DFT results

Formula & Space group & System & Functional & Remark & Result \\
\hline
Si-Si bond oxidation by Cl$_2$ in water (silicon cluster model Si(OH)$_3$-SiH$_3$) & - & 3 additional explicit water molecules, 1 M etchant, single-step oxidation & r2SCAN-D4/SMD//B3LYP-D4 & this method missed its lab check; the change with temperature is unreliable & log10 of the Eyring rate per bond in s⁻¹ (80 °C, 1 mol/L of etchant) 4.7 \\
SiCl3N(C(CH3)(NCH3))(CH3) adsorbed on Ru/Si-terminated CsCl-type RuSi(110) & - & - & RPBE//rev-vdW-DF2 & the same calculation in rev-vdW-DF2 missed its lab check; an adsorbed state has a lower form, perhaps behind a barrier; a lower, chelated state may have been missed & adsorption energy (negative if bound) 0.73 eV; formation energy (against CH4(g), NH3(g), SiH4(g), HCl(g) and H2(g)) 3.67 eV \\
amorphous In-Ga-Zn oxide (In:Ga:Zn = 5:1:6) & - & In atom (bonded to 4 O at 2.03 to 2.08 Å), defect-free, quenched sample 1 & r2SCAN with semicore states & such values missed their lab check, which had only other elements; a learned potential made the glass & quadrupole coupling C_Q of ¹¹⁵In 328 MHz \\
monoclinic (P21/c) HfO2 with Te on 6.25% of the cation sites & - & stress-free, one quasi-random Hf30Te2O64 cell & HSE06 hybrid DFT & - & mean static permittivity (at fixed strain) 17.8; lowest principal static permittivity (at fixed strain) 15.5; middle principal static permittivity (at fixed strain) 18.6; highest principal static permittivity (at fixed strain) 19.4 \\
amorphous Ta2O5 with 4.7 OH per nm² & - & bis(ethylcyclopentadienyl)ruthenium adsorbed on a full inhibitor layer of acetylacetone (enol) (bound by Hacac + OH* → C5H7O2* + H2O; 3.1 per nm²), less one molecule per cell,, 1.27 nm² cell, gas at 10 Pa & transition-state theory on r2SCAN+rVV10 & not checked against measurements; one patch of a glass that a learned potential made; the slab has a lower form; with estimated vibrations & log10 of the equilibrium fractional coverage by the intact molecule, ignoring reactions (250 °C) -4.4 \\
Ge & Fd-3m & interstitial Ge at the 30° Shockley partial, Burgers vector 1/6⟨112⟩, line along ⟨110⟩, glide plane (111), core structure: glide set, with its core atoms paired along the line, one defect per 16.1 Å of line & r2SCAN meta-GGA & this method missed its lab check in Si & binding energy to the dislocation (positive if they attract, charge 0) 1.69 eV \\
nitrogen substituting for oxygen in amorphous indium zinc oxide with In:Zn = 1:3 & - & charge -1, as a nitride ion, with N bonded to Zn at 1.89 Å, Zn at 1.92 Å, Zn at 2.04 Å, In at 2.12 Å & r2SCAN meta-GGA & a learned potential made the glass & highest harmonic wavenumber of the defect's atoms, with the host held 670 cm-1; Bader charge of that N -1.49 e \\
intermediate of the gas-phase ligand exchange WOCl4 + Al(N(CH3)2)3 → WO(N(CH3)2)Cl3 + Al(N(CH3)2)2Cl & - & singlet spin state, old bonds retained alongside the new & ωB97X-V & - & W-Cl distance (bond that the reaction breaks) 2.73 Å; W-Cl Mayer bond order (bond that the reaction breaks) 0.42; Al-N distance (bond that the reaction breaks) 2.03 Å; Al-N Mayer bond order (bond that the reaction breaks) 0.54; W-N distance (bond that the reaction forms) 2.18 Å; W-N Mayer bond order (bond that the reaction forms) 0.66 \\
gas-phase reaction ZrF(NMe2)3 → ZrF(NMe2)2 + NMe2 & - & - & a collision-limit estimate on PBE0-D3(BJ) & not checked against measurements & log10 of an upper bound on the high-pressure rate constant in s⁻¹ (200 °C) -19.1; log10 of an upper bound on the high-pressure rate constant in s⁻¹ (300 °C) -12.3; log10 of an upper bound on the high-pressure rate constant in s⁻¹ (400 °C) -7.6 \\
GaMe3 adsorbed on a free monolayer of MoS2 & - & molecular adsorption, coverage 0.72 nm⁻² & RPBE-D3//r2SCAN+rVV10 & not checked against measurements & adsorption energy (negative if bound) -0.54 eV \\
coherent rutile TiO$_2$/HfO$_2$ multilayer with periodic (110) stacking & - & 1 and 1 cation planes in turn, stress-free, space group Pm, the ideal rutile cell's axes a ≤ b, single domain at 0 K and fixed strain & DFT (PBEsol) & the same calculation in r2SCAN+rVV10 missed its lab check; the cell is polar, so this may be a frozen ferroelectric's response; undoped rutile TiO2 comes out much too soft & permittivity between fields of ±1 MV/cm (normal to the layers) 45.6; polarization induced by 1 MV/cm (normal to the layers) 3.95 μC/cm²; energy density stored at 1 MV/cm (normal to the layers) 1.97 J/cm³ \\
N_O in the TiN(111)–m-HfO$_2$(001)–TiN(111) capacitor stack & - & 1.1 angstrom from the electrode's outer atomic plane at interface no. 1, bonding partners 2 Hf and 1 Ti, 6.3×10¹³ per square centimetre & DFT (PBEsol) & one site in one model; the defect moves or rebonds away from this site & number of Bader electrons that the electrode gains from the defect -0.81; Bader charge of the N atom -1.68 e \\
HfO$_2$ on In$_2$O$_3$ (both amorphous) & - & Hf atom (bonded to 5 O at 1.90 to 2.14 Å; 5.7 Å into the amorphous HfO2 from the interface) in a stack & r2SCAN ΔSCF on HSE06 geometries & atoms' shifts narrowly missed their lab check; one small model of the interface; the frozen core made Hf's shifts 21% too large in test molecules & core-level Hf 4f binding-energy shift (relative to the mean line inside the amorphous HfO2) -0.26 eV \\
bare Ru(0001) surface & - & tetrakis(dimethylamido)titanium adsorbed on a full inhibitor layer of butanethiol (bound by BuSH → C4H9S* + ½ H2; 5.7 per nm²), 1.57 nm² of surface per supercell & r2SCAN+rVV10 & - & shortest distance from the molecule's H to an inhibitor's H 2.25 Å; height of the precursor's Ti above the undisturbed layer's top heavy atom 3.5 Å; net Bader charge of the adsorbed molecule 0.02 e \\
Si–C bond-breaking reaction between H2O and the organosilicate low-k model compound Si(CH$_3$)$_3$-CH$_3$ in the aqueous phase & - & 3 further explicit waters, in pure water, dissociative path & ωB97M-V/SMD//B3LYP-D4 & this method missed its lab check; the change with temperature is unreliable & Gibbs energy barrier at 80 °C (largest rise from the reactants or any minimum reached first) 224.1 kJ/mol; log10 of the Eyring rate per bond in s⁻¹ (80 °C, in pure water) -20.3; Gibbs energy barrier at 160 °C (largest rise from the reactants or any minimum reached first) 234.6 kJ/mol; log10 of the Eyring rate per bond in s⁻¹ (160 °C, in pure water) -15.3 \\
single Rh adatom on Rh(111) with 1/4 ML of adsorbed Cl & - & - & RPBE & the same calculation in r2SCAN+rVV10 missed its lab check on metal adatoms; the added element's arrangement is assumed & adsorption energy from the free atom (negative if bound) -3.872 eV \\
amorphous SiO$_2$ with 4.1 OH groups/nm² & - & N atom (in C6H6N; bonded to H and C, and to Si of the surface) of the adsorbed product of the step OH* + aniline → NHPh* + H2O, coverage 0.69 × 10¹⁴ cm⁻² & r2SCAN ΔSCF on r2SCAN+rVV10 geometries & not checked against measurements; one small patch, and a learned potential made the glass; the surface is metastable, as it has a lower form; the product may have lower forms & core-level N 1s binding-energy shift (relative to N bonded to 2 H and C in gaseous aniline) -0.69 eV; initial-state part of the N 1s shift (relative to N bonded to 2 H and C in gaseous aniline) 0.44 eV; final-state (screening) part of the N 1s shift (relative to N bonded to 2 H and C in gaseous aniline) -1.13 eV \\
reaction Ni(CH2CHCH2)(Cp)* + H* → Ni(CH2CHCH2)* + CpH* on Si-terminated NiSi2(111) & - & - & rev-vdW-DF2 & this method puts whole depositions too far uphill & reaction energy (each species adsorbed separately) -1.62 eV \\
4H-SiC & - & Ni substitutional on Si (NiSi), 4H polytype, charge -1, spin 3/2, on the hexagonal site of Si, about C3v symmetry, nucleus: Si with 4 C at 1.88 to 1.89 Å, 6.17 Å from the atom with the most spin, mean of 3 alike & DD-PBE0 on HSE06 geometries & the isotropic part lacks core polarization & isotropic ²⁹Si hyperfine coupling a -1.49 MHz; axial ²⁹Si hyperfine coupling b (A∥ = a + 2b) -0.14 MHz \\
anatase TiO$_2$ & I4$_1$/amd, No. 141 & Ru interstitial (Ru$_\text{i}$), chemical potentials referenced to the elemental phases & rev-vdW-DF2 with HSE06 band edges & a lower state may be missing; an unsure finite-size correction; the guest may have taken a host atom's site; not checked against measurements & formation energy with Fermi level in mid gap -0.36 eV; most stable charge with Fermi level in mid gap 4 e \\
phosphosilicate glass with one P to eight Si (modelled as Si32P4O74) & - & reaction P=O + HF → P(F)-OH of one molecule with one P=O bond, at one 1.46 Å bond picked for a low transition state, with the attacked P bonded to 4 O, and the double bond's O to 1 P & rev-vdW-DF2 on r2SCAN+rVV10 geometries & not checked against measurements; the glass is a bond-switching model & energy of the molecule beside the bond before it reacts (relative to the free gas and the empty glass) -0.50 eV \\
diamond cubic Si & Fd$\bar{3}$m, No. 227 & N–Zn defect pair (NSi–ZnSi), charge -1, atom: Si with 3 Si at 2.32 to 2.36 Å and 1 Zn at 2.34 Å, 2.3 Å from the defect & r2SCAN ΔSCF & such values missed their lab check; one k-point can split like atoms by about 0.3 eV; the frozen core may make Si's shifts 10 to 20% too large & core-level Si 2p binding-energy shift (relative to the perfect crystal) -0.96 eV; initial-state part of the Si 2p shift (relative to the perfect crystal) -0.94 eV; final-state (screening) part of the Si 2p shift (relative to the perfect crystal) -0.02 eV \\
wz-AlN with a cation-site Lu concentration of 16.7% & - & (0001) film, biaxial strain ε = -2%, one quasi-random cation arrangement in an Al$_{40}$Lu$_8$N$_{48}$ cell & DFT-LDA & not checked against measurements & longitudinal sound speed along c at open circuit 8.34 km/s \\
InGaZnO4 & P2/m & Tc on Ga's site, Ga and Zn ordered in rows, charge +3, spin 1/2, about Cs symmetry, nucleus: In with 6 O at 2.11 to 2.37 Å, 3.7 Å from the atom with the most spin, mean of 2 alike & PBEsol on HSE06 geometries & the sign means little, as η is near 1 & quadrupole coupling eQVzz/h of ¹¹⁵In 178 MHz \\
In-Ga-Zn oxide (amorphous, 1:1:2 metal atomic ratio) & - & O atom (bonded to 2 In and 2 Zn; 3.87 Å from the defect) at an O vacancy (charge 0; the missing O was bonded to 2 In and 2 Zn; nearest metals Zn at 1.7 Å, In at 2.0 Å, In at 2.1 Å, Zn at 2.4 Å and In at 3.2 Å) & r2SCAN meta-GGA & not checked against measurements; a learned potential made the glass; with the core hole its sign may differ & initial-state O 1s binding-energy shift (relative to its element's mean in the defect-free film) -0.46 eV; initial-state O 1s binding-energy shift (relative to the same atom without the defect) -0.04 eV \\
a-C:H with a hydrogen content of 36 at.% (simulation cell C$_{96}$H$_{54}$) & - & one CH4 molecule, transition state with a closest contact of 1.66 Å between two H atoms, at the bottleneck of one cell, centered 1.8 Å from the nearest atom of the glass before insertion & r2SCAN+rVV10 & the glass is a bond-switching model; a lower path may be missing & harmonic wavenumber of the guest with the glass held still (highest mode) 3270 cm-1; harmonic wavenumber of the guest with the glass held still (2nd highest mode) 3250 cm-1; harmonic wavenumber of the guest with the glass held still (3rd highest mode) 3200 cm-1; harmonic wavenumber of the guest with the glass held still (4th highest mode) 3080 cm-1; harmonic wavenumber of the guest with the glass held still (5th highest mode) 1590 cm-1; harmonic wavenumber of the guest with the glass held still (6th highest mode) 1570 cm-1 \\
bare Cu(111) & - & reaction [C2H3O2]* + HfI4 → I* + [C2H3O2]HfI3* at a full inhibitor layer of acetic acid (bound by AcOH → C2H3O2* + ½ H2; 6.7 per nm²), 1.48 nm² cell & r2SCAN+rVV10 & not checked against measurements; a product has no bond to the surface, and might desorb & reaction energy (from the separated reactants to the adsorbed products) -1.72 eV \\
N2O adsorbed on TiN(111), with a full layer of NH in the places of the next N & - & coverage 1.08 per nm², intact & rev-vdW-DF2 & not checked against measurements; an idealized termination & adsorption energy (negative if bound) -0.16 eV \\
the gas-phase dissociative ionization e⁻ + Sb(NMe2) → Sb + NMe2⁺ + 2 e⁻ & - & - & PBE0-D3(BJ)//ωB97X-D3(BJ) & not checked against measurements; a ground state's spin is unsure; the ion is taken intact, though it has a lower isomer & thermochemical threshold energy at 0 K 10.54 eV \\
the aqueous cleavage of the Si-C bond of Si(OSiH3)3-CH3 (a cluster model of a low-k organosilicate) by F⁻ & - & 3 further explicit waters, etchant at 1 mol/L, associative path & r2SCAN-D4/SMD//B3LYP-D4 & this method missed its lab check; B3LYP-D4 and ωB97M-V disagree, so the saddle may be misplaced & Gibbs energy barrier at 25 °C (largest rise from the reactants or any minimum reached first) 173.4 kJ/mol; log10 of the Eyring rate per bond in s⁻¹ (25 °C, 1 mol/L of etchant) -17.6 \\
the gas-phase dissociative ionization e⁻ + TiCp(NH2)2 → Ti(NH2)2⁺ + Cp + 2 e⁻ & - & - & B2GP-PLYP-D3(BJ)//ωB97X-D3(BJ) & not checked against measurements & thermochemical threshold energy at 0 K 10.69 eV \\
vapor-phase As(OH) splitting into one arsenic atom and OH & - & - & ωB97M-V//ωB97X-D3(BJ) & not checked against measurements & bond dissociation energy at 0 K 3.23 eV \\